Calculated properties

[HSE] hexagonal lanthanum(III) oxide, vacancy–H complex (Va_O–Hᵢ), charge -3, spin 1, on the O site with 4 La at a mean 2.39 Å, about C3v symmetry, nucleus: La with 6 O at 2.41 to 2.87 Å, 3.71 Å from the atom with the most spin (remark: hardly checked against measurements for such a metal; not fully relaxed; the orbital term is left out, and may be large; the isotropic part lacks core polarization): isotropic hyperfine constant a_iso of ¹³⁹La = -88.2 MHz, axial component T of the ¹³⁹La A-tensor (A∥ = a_iso + 2T) = 1.88 MHz